First-principles data

Calculations on an Re atom inserted into amorphous Ta39Al14N47 (seeded in the largest open-volume sites and relaxed, site-averaged) with RPBE on r2SCAN geometries (remark: the same calculation in r2SCAN missed its lab check; a learned potential made the glass; some hops end in hardly any well; single hops understate the barrier to diffusion) yield an E_m of the easiest single hop of 1.24 eV and a saddle-point energy of the lowest-barrier hop relative to bulk Re of 3.54 eV.
Calculations on GaSb:O (F-43m, N_O = 5.5×10²⁰ cm⁻³, 3.12% of Sb sites) (periodic neutral dopants, r2SCAN+rVV10 lattice of the undoped material, dopant site symmetry 3m, SOC not included) with r2SCAN (remark: not checked against measurements; another form is close in energy, and other methods may prefer it; its carriers are neither clearly free nor bound) yield a position of the L conduction-band minimum relative to E_c before doping of 0.194 eV and a height of the valley at 0.81 of the Γ-to-X distance above the bottom of the conduction band in the pure host of 0.557 eV.
Calculations on AlCpCl2 adsorbed on Al-terminated D023-ZrAl3(110) with rev-vdW-DF2 (remark: this method missed its lab check on binding energies) yield a Gibbs free energy change on adsorption (harmonic) at 200 °C and 10 Pa of -0.99 eV, a Gibbs free energy change on adsorption (harmonic) at 300 °C and 10 Pa of -0.72 eV and a Gibbs free energy change on adsorption (harmonic) at 400 °C and 10 Pa of -0.45 eV.
Calculations on the Cu_Ga defect in GaP (overall spin moment 1 μB when the defect charge is -1, 0 μB when it is -2) with DD-r2SCAN yield a double acceptor level (-1/-2) above E_v of 0.88 eV and a double acceptor level (-1/-2) below E_c of 1.48 eV.
Calculations on a surface Co atom (bonded to 9 Co, and to Al of the adsorbate; level with the adsorbate-free surface's top heavy atom; one of 3 alike) beside reacted AlHMe2 (split into CH3Al (on Co), H (on Co) and CH3 (on Co)) on bare Co(0001) (coverage 1.19 per nm²) with RPBE ΔSCF on r2SCAN+rVV10 geometries (remark: its lab check passed, but had no case like this; other products may be lower; about the mean of a spin-split line) yield a binding energy offset of the cobalt 2p3/2 photoemission peak from the substrate's own peak of -0.10 eV.
With r2SCAN + one-dimensional multiphonon theory with HSE06 coupling, we obtain for interstitial O in wurtzite ZnO (P63mc) (net spin 1 μB at charge +1 and 0 μB at charge 0) (remark: one charge would lose its carrier to a band; from an extrapolated curve; other routes probably dominate; such values missed their lab check badly, and real capture can be far faster) a direct non-radiative multiphonon capture cross-section for electrons at 300 K, defect initially in charge state +1 of 3.3e-18 cm².
With rev-vdW-DF2, we obtain for NH3* → NH2* + H* on Cp-precovered Ru(10-15) (1.8 Cp/nm²) (supercell area of 1.69 nm²) (remark: this method missed its lab check on clean surfaces' barriers; the clean surface's cell may differ in width) an E_TS(covered) − E_TS(clean), both relative to the gas phase of 0.30 eV.
With r2SCAN ΔSCF on r2SCAN+rVV10 geometries, we obtain for a C atom (in C10H15Sr; bonded to 3 H and C; one of 5 alike) of reacted Sr(C5Me5)2 (split into C10H15Sr (on O) and C10H16 (with H from the slab, with no bond to the surface)) on α-cristobalite SiO2(101) slab with single (Q3) silanols at a coverage of 4.9 nm⁻² (surface coverage 0.61 nm⁻²) (remark: its lab check passed, but had no case like this; other products may be lower) a BE(C 1s) relative to E_vac of the surface prior to adsorption (single-line experimental calibration) of 289.71 eV.
Calculations on an In atom (neighbours O at 2.05, 2.05, 2.23, 2.28, 2.38 and 2.40 Å; nearest metal Ga at 3.10 Å) in amorphous In-Ga-Zn-O (In:Ga:Zn = 10:1:1) (defect-free, melt-quenched sample 7) with r2SCAN ΔSCF (remark: not checked against measurements; a learned potential made the glass) yield an In 3d binding energy relative to the average for indium in the defect-free film of 0.20 eV.
Calculations on one Kr atom in MgAl2O4 glass (at one cell's bottleneck, in a ring of 4 Al, 1 Mg and 5 O atoms, centred 1.98 Å from the nearest atom of the undisturbed glass, closest contact Kr to O 2.49 Å) with r2SCAN on r2SCAN+rVV10 geometries (remark: not checked against measurements; a learned potential made the glass; bonds of the glass change; a lower path may be missing) yield a permeation barrier (highest point on the lowest-barrier path through the glass, relative to the free gas) of 7.35 eV and an energy barrier for diffusion along the easiest path through the glass (highest point minus lowest-energy site) of 4.26 eV.
Calculations on a nearest-neighbor Ca_Ga–Ti_Ga pair in beta-Ga2O3 (#12) (charge +1, spin 1/2, on the Ga site with 6 O at a mean 2.00 Å and the Ga site with 6 O at a mean 2.00 Å, about C1 symmetry, nucleus: Ti with 6 O at 1.81 to 2.11 Å, part of the defect, 5.12 Å from the atom with the most spin) with DD-PBE0 on HSE06 geometries yield a Voronoi spin population of the atom of 0.000 electrons.
With r2SCAN+rVV10, we obtain for a Cl atom (bonded to Mo, and to Y of the surface; Cl-Mo 2.42 Å, Cl-surface Y 3.08 Å) of intact adsorbed MoO2Cl2 on clean bixbyite Y2O3(111) surface (surface coverage 0.52 nm⁻²) (remark: partly dissociated, with a bond stretched by over 18%; at best metastable, as a reacted form is lower) a height above the topmost non-hydrogen atom of the adsorbate-free surface of 1.5 Å.
With r2SCAN, we obtain for dissolved V in RhSi (Pnma) (rich limits set by the pure elements or spontaneous vacancies, ignoring other compounds) (remark: this method missed its lab check; this route is in doubt) an activation energy for Rh-vacancy-mediated diffusion at equilibrium under Rh-rich conditions, referenced to the most stable site of 6.63 eV and a Si-rich equilibrium activation enthalpy of diffusion via V_Rh, with its most stable site as the zero of energy of 4.03 eV.
With HSE06 on r2SCAN geometries, we obtain for an O atom (bonded to 4 In; 3.54 Å from the defect) at interstitial H (charge -1; as a hydroxyl; nearest metals In at 2.6 Å, In at 2.6 Å, In at 2.9 Å, In at 3.2 Å and In at 3.5 Å) in amorphous In-Ga mixed oxide with a molar In-to-Ga ratio of 3:1 (remark: such values missed their lab check; a learned potential made the glass; metals trap two of the electrons, and in HSE06 such forms are almost never as stable as charge +1) a ¹⁷O quadrupole coupling C_Q (eQV_zz/h) of -1.65 MHz.
Calculations on polar orthorhombic (Pca21) ZrO2 with Sc on 6.25% of the cation sites and H on 3.12% of the anion sites (0 GPa, Zr30Sc2O62H2 quasirandom supercell, single configuration) with r2SCAN yield a mean strain-clamped static permittivity, electronic plus ionic of 25.1, a static dielectric constant for E ∥ a (long axis), clamped cell of 21.3, an ε_22^S (static) of 26.6 and a static dielectric tensor component ε_33 at fixed strain, with 3 along the polar axis c of 27.5.
With transition-state theory with Eckart tunneling on PW6B95-D3(BJ)//ωB97X-D3(BJ), we obtain for the vapor-phase conversion of RuOF4 and SiH2I2 into RuOF3I and SiH2FI by exchange of ligands (remark: not checked against measurements) a log10 k_HPL at 100 °C (k in cm³/molecule/s) of -17.5, a log10 k_HPL at 200 °C (k in cm³/molecule/s) of -17.0, a log10 k_HPL at 300 °C (k in cm³/molecule/s) of -16.6 and a log10 k_HPL at 400 °C (k in cm³/molecule/s) of -16.3.